Within r²SCAN, cubic Cd2TiO4 [Fd-3m] is found to have a ρ_calc of 6.15 g cm⁻³, a formation energy with respect to competing phases of 49 meV per atom and a cohesive energy (E_coh) of 4.73 eV per atom.
cubic TiCoBi [F-43m] was studied in r²SCAN, where its ρ_calc equals 9.77 g cm⁻³, its formation energy with respect to competing phases equals 1 meV per atom and its cohesive energy (E_coh) equals 4.17 eV per atom.
monoclinic Rb3DyO3 [C2/m] was studied in r2SCAN+rVV10, where its ρ_calc equals 4.76 g cm⁻³ and its formation energy with respect to competing phases equals 77 meV per atom.
tetragonal FeCo4 [I4/m] was studied in r²SCAN, where its ρ_calc equals 8.80 g cm⁻³, its formation energy with respect to competing phases equals 84 meV per atom, its cohesive energy (E_coh) equals 4.72 eV per atom and its D(EF) equals 0.68 per eV per atom.
Within r²SCAN, cubic Co4Ga3Ge [Im-3m] is found to have a ρ_calc of 9.17 g cm⁻³, a formation energy with respect to competing phases of 45 meV per atom, a cohesive energy (E_coh) of 4.02 eV per atom and a D(EF) of 0.25 per eV per atom.
Within r²SCAN, cubic FeCo3 [Fm-3m] is found to have a ρ_calc of 8.64 g cm⁻³, a formation energy with respect to competing phases of 29 meV per atom, a cohesive energy (E_coh) of 4.79 eV per atom and a D(EF) of 0.89 per eV per atom.
Within r2SCAN+rVV10, tetragonal Cu2InGaS4 [I-4] is found to have a ρ_calc of 4.65 g cm⁻³, a formation energy with respect to competing phases of 4 meV per atom and a cohesive energy (E_coh) of 3.95 eV per atom.
cubic Ca3ZnO [Pm-3m] was studied in r²SCAN, where its ρ_calc equals 3.02 g cm⁻³, its formation energy with respect to competing phases equals 55 meV per atom, its cohesive energy (E_coh) equals 3.45 eV per atom and its D(EF) equals 0.52 per eV per atom.
Within r²SCAN, hexagonal SrPdSb [P-6m2] is found to have a ρ_calc of 6.40 g cm⁻³, a formation energy with respect to competing phases of -35 meV per atom and a D(EF) of 0.50 per eV per atom.
Ni2ScSbO6 [R3] was studied in r²SCAN, where its ρ_calc equals 5.84 g cm⁻³, its formation energy with respect to competing phases equals -3 meV per atom and its cohesive energy (E_coh) equals 5.30 eV per atom.
cubic CsSnCl3 was studied in r2SCAN+rVV10, where its ρ_calc equals 3.53 g cm⁻³, its formation energy with respect to competing phases equals 27 meV per atom and its cohesive energy (E_coh) equals 3.33 eV per atom. In the lab, CsSnCl3 (monoclinic, P21/c) shows a density of 3.45 g/cm³ (single crystal, directly measured density).
Within r²SCAN, orthorhombic RuB4 [Pmmn] is found to have a ρ_calc of 5.93 g cm⁻³, a formation energy with respect to competing phases of 98 meV per atom, a cohesive energy (E_coh) of 6.28 eV per atom and a D(EF) of 0.05 per eV per atom.
cubic WMn [Pm-3m] was studied in r²SCAN, where its ρ_calc equals 14.29 g cm⁻³, its formation energy with respect to competing phases equals 271 meV per atom, its cohesive energy (E_coh) equals 5.33 eV per atom and its D(EF) equals 0.88 per eV per atom.
Within r²SCAN, tetragonal Ba2HCl2F [P4/nmm] is found to have a ρ_calc of 4.33 g cm⁻³, a formation energy with respect to competing phases of 0 meV per atom and a cohesive energy (E_coh) of 4.40 eV per atom.
NiAs-type NiTe was studied in r²SCAN, where its ρ_calc equals 8.36 g cm⁻³, its formation energy with respect to competing phases equals 46 meV per atom, its cohesive energy (E_coh) equals 3.61 eV per atom and its D(EF) equals 0.62 per eV per atom. When it is measured, the density is 8.47 g/cm³ (imgreite, calculated from X-ray cell) and the cohesive energy is 660 kJ/mol (heats of formation).
monoclinic KV3Se3 [P21/m] was studied in r²SCAN, where its ρ_calc equals 4.46 g cm⁻³, its formation energy with respect to competing phases equals 21 meV per atom, its cohesive energy (E_coh) equals 4.22 eV per atom and its D(EF) equals 0.33 per eV per atom.